Calculated properties

Si(111), with one OH on each top Si atom, ordered monolayer of the aminosilane C16H37NSi (O-H* + R-SiMe2(NMe2) → O-SiMe2R* + HNMe2, R = dodecyl), 2.61 molecules per nm², 1 per cell by rev-vdW-DF2 (remark: not checked against measurements) → SAM formation energy per molecule vs the unfunctionalized surface and gas-phase precursor (negative if exothermic) -1.58 eV, area-normalised energy of reaction between the uncoated substrate and the vapour (negative when exothermic) -4.1 eV/nm²
zinc-blende ZnS in F-43m, point defect Ge_Zn, net spin 0 μB at charge +2 and 1 μB at charge +1 by HISS + one-dimensional multiphonon theory with HSE06 coupling (remark: from an extrapolated curve; other routes probably dominate; such values missed their lab check badly, and real capture can be far faster) → electron trapping cross-section at room temperature, direct multiphonon mechanism, trap charge +2 before capture 2.3e-16 cm²
aqueous Ti-O scission with OH⁻ as the etching species (Ti(OH)3-OTi(OH)3 cluster for TiO2), 4 further explicit waters, etchant at 1 mol/L, hydrolysis by PBE0-D3(BJ)/SMD//B3LYP-D4 (remark: this method missed its lab check; includes the metal's uptake of water; the metal may hold too few waters; forms with a further bridge, which can be much lower, were left out) → Gibbs free energy of association of the separated reactants into the reactant complex at 25 °C -50.6 kJ mol⁻¹, ΔGTS relative to the free reactants for Ti–O bond scission at 25 °C -6.5 kJ mol⁻¹, relative Gibbs energy of the post-reaction complex (25 °C, separated reactants as zero) -14.6 kJ mol⁻¹
the first transition state in the aqueous cleavage of the Ti-N bond of Ti(OOH)(OH)2-NHTi(OH)3 (a cluster model of titanium nitride in peroxide) by H3PO4, 3 further explicit waters, etchant at 1 mol/L, a path on which the metal first binds the new group; at this point: Ti-O forms by ωB97M-V/SMD//B3LYP-D4 → WBI of the forming Ti–O bond 0.16
Ru on Hf's site in a stack of amorphous HfO2 between Ru(0001) electrodes, 8.5 Å from the electrode's outer plane at interface 1, in the amorphous HfO2, at a site bonded to 7 O, 10.5×10¹³ per cm² by DFT-HSE06 (remark: one site in one model; includes a false magnetism of the electrode) → stable charge state for EF at the electrode Fermi level -1 e, number of electrons transferred from the defect to the electrode (Bader) -0.39, nearest-neighbor distance of the Ru atom, to O 1.990 Å, QTAIM atomic charge of Ru 1.55 e
gaseous MnO, name: manganese monoxide by binary-encounter-Bethe (BEB) theory on G0W0 levels//ωB97X-D3(BJ) (remark: not checked against measurements) → electron-impact ionization rate constant (Maxwellian EEDF, Te = 2 eV) 3.1e-16 m³/s, electron-impact ionization rate constant (Maxwellian EEDF, Te = 3 eV) 2e-15 m³/s, electron-impact ionization rate constant (Maxwellian EEDF, Te = 5 eV) 1.1e-14 m³/s, electron-impact ionization rate constant (Maxwellian EEDF, Te = 10 eV) 4.7e-14 m³/s
a single V adatom on Au(111) by DFT-PBEsol (remark: the same calculation in r2SCAN+rVV10 missed its lab check on metal adatoms) → adsorption energy referenced to the isolated gas-phase atom (negative if bound) -3.518 eV
aqueous cleavage of the Al-N bond of Al(OH)2(H2O)-NHAl(OH)2(H2O) (a cluster model of AlN) by NH2OH (by its O), 3 further explicit waters, etchant at 1 mol/L, a path on which the metal first binds the new group by ωB97M-V/SMD//B3LYP-D4 (remark: this method missed its lab check; the metal has fewer neighbors than in many solids, so may react far more easily than its film; the metal may hold too few waters; ωB97M-V's barriers on metals are below measured ones; forms with a further bridge, which can be much lower, were left out) → log10 k (Eyring, per bond, k in s⁻¹, 25 °C, 1 M etchant) 2.3